rev-vdW-DF2 run on Rh2Al9 (P21/c) finished: formation energy = -0.50 eV/atom
DFT (r2SCAN) run on a-InGaZnO4 (low density, 5.53 g/cc), O atom (bonded to 1 In, 1 Ga and 1 Zn; 3.78 Å from the defect) at interstitial H (charge -1; as a hydroxyl; nearest metals Zn at 2.4 Å, Zn at 2.5 Å, Zn at 2.6 Å, In at 3.3 Å and Ga at 3.4 Å) (remark: such values missed their lab check; a learned potential made the glass; it may ionize in a larger cell; metals trap two of the electrons, and in HSE06 such forms are almost never as stable as charge +1; includes a lasting rearrangement of the glass) finished: quadrupole coupling C_Q of ¹⁷O = 3.78 MHz, field-gradient asymmetry η = 0.70
r2SCAN+rVV10 run on clean (0001) facet of Ru, reaction [C2H2N3]H* + HfCp(NMe2)3 → [C2H2N3]Hf(C5H5)(NMe2)2* + HNMe2 (HfCp(NMe2)3 = (cyclopentadienyl)tris(dimethylamido)hafnium) at a full inhibitor layer of 1,2,4-triazole (bound by triazole → C2H3N3*; 3.8 per nm²), lateral cell area: 1.57 nm² (remark: not checked against measurements) finished: transition-state energy (relative to the separated reactants) = 0.81 eV, activation barrier (from the adsorbed state) = 1.79 eV, reaction energy (from the separated reactants to the adsorbed products) = 0.06 eV, reaction energy (from the separated reactants to the separated products) = 0.55 eV
RPBE//r2SCAN+rVV10 run on bare Ir(111), reaction GeH4 → GeH3* + H* (dissociative adsorption), 1.02 nm² cell (remark: not checked against measurements) finished: reaction energy (from the separated reactants to the product, at the best site found) = -0.82 eV
DFT (r2SCAN) run on near-interface oxygen vacancy in a-Al2O3/a-SiO2, 2-coordinated site (all Si) in a-SiO2, 5.9 Å away from interface 2, EF at the top of the a-Al2O3 valence band, μ set by molecular O2 (remark: one site in one model; not checked against measurements) finished: formation energy (charge 0) = 5.31 eV
ωB97M-V//ωB97X-D3(BJ) run on gaseous ZnMe(OtBu), name: (tert-butoxo)(methyl)zinc (remark: not checked against measurements) finished: vertical ionization energy = 9.12 eV, adiabatic ionization energy = 8.70 eV
r2SCAN+rVV10 run on β-Si3N4(0001), surface coverage 6.0 NH2 nm⁻² and 6.0 NH nm⁻², reaction N-H* + N-SiH2Cl* → (N)2SiH2* + HCl (later ligand exchange; following N-H* + SiH2Cl2 → N-SiH2Cl* + HCl; the grafted Si is bonded to one NH of the surface), 1.50 nm² slab cell (remark: not checked against measurements) finished: reaction energy (to the separated products, at the best site found) = 1.18 eV
HSE06 on r2SCAN geometries run on non-crystalline Ga-Zn oxide of metal composition Ga:Zn = 5:1, metal with a share of the trapped electrons at interstitial H (charge -1; with two electrons trapped on metals) (remark: such values missed their lab check; a learned potential made the glass; some sites may ionize in a larger cell; some sites include a lasting rearrangement of the glass; most sites are probably less stable than at charge +1) finished: size of the quadrupole coupling C_Q of ⁷¹Ga (mean over 12 sites where that is Ga) = 30.0 MHz, size of the quadrupole coupling C_Q of ⁷¹Ga (lowest of 12 sites where that is Ga) = 19.2 MHz, size of the quadrupole coupling C_Q of ⁷¹Ga (highest of 12 sites where that is Ga) = 38.8 MHz, scatter (1σ) of the size of the quadrupole coupling C_Q of ⁷¹Ga (over 12 sites where that is Ga) = 5.6 MHz
r2SCAN+rVV10 run on a free-standing (100) film of 6 cation layers cut from brookite (Pbca) TiO2, indexed on a 9.2 × 5.4 × 5.1 Å cell, with 4 H2O taken up on each face per 28 Å² cell (remark: not checked against measurements) finished: change from the bulk in the spacing between cation layers 1 and 2 (counted from the surface, mean of both faces) = -1.6 %, change from the bulk in the spacing between cation layers 2 and 3 (counted from the surface, mean of both faces) = -0.2 %, change from the bulk in the spacing between cation layers 3 and 4 (counted from the surface, mean of both faces) = -0.5 %
r2SCAN+rVV10 with PBEsol's Born charges and ε∞ run on SrTiO3 (perovskite, 8 f.u. cell, 1 Hf in place of Ti), stress-free, space group R3, pseudocubic axes a ≤ b ≤ c, single domain at 0 K and fixed strain (remark: this method missed its lab check; the cell is polar, so this may be a frozen ferroelectric's response; omits the quantum motion that keeps real SrTiO3 non-polar) finished: mean static permittivity = 111, static permittivity along a = 111, static permittivity along b = 111, static permittivity along c = 111
optB88-vdW//rev-vdW-DF2 run on the reaction Mo(CH3NCH2)* → Mo* + CH3NCH2* on Mo(321) (remark: the same calculation in rev-vdW-DF2 missed its lab check; an earlier saddle may be higher) finished: activation barrier from the adsorbed reactant = 0.28 eV
HISS run on V_In + 2 H near the a-HfO2/a-In3GaZn2O8 interface, a-In3GaZn2O8 side of interface 1, d = 3.2 Å (remark: one site in one model; the passivant doesn't stay bonded at the defect; the same calculation in HSE06 missed its lab check) finished: transition level above valence band of amorphous In3GaZn2O8 (+1/-1) = 1.41 eV
rev-vdW-DF2 run on the reaction RhF6* + Si* → RhF5* + SiF* on Rh(111) (remark: this method puts whole depositions too far uphill) finished: reaction energy (each species adsorbed separately) = -2.97 eV
RPBE at r2SCAN's lattice run on α-quartz silicon(IV) oxide, nearest-neighbor N_O–Ge_Si pair, charge +1, C1 symmetry, atom: the defect's N, with 1 Si and 1 Ge as neighbours finished: single-atom (Einstein) wavenumber (stiffest axis, with all other atoms held) = 786 cm-1
ωB97M-V/SMD//B3LYP-D4 run on the aqueous reaction H2O + GeCl(OH)2(OGeH3) → GeH3(OH) + GeCl(OH)3, undissociated molecules at 1 mol/L in pure water, no explicit solvent (remark: checked against only a few measurements) finished: Gibbs energy of reaction at 25 °C = -1.9 kJ/mol, electronic energy of reaction = 14.9 kJ/mol
CCSD(T)//ωB97X-D3(BJ) run on formation of the CF2⁺/C2F⁻ ion pair in electron collisions with free C3F3 molecules, parent molecule: trifluoropropargyl radical (remark: not checked against measurements) finished: thermochemical threshold energy at 0 K = 12.10 eV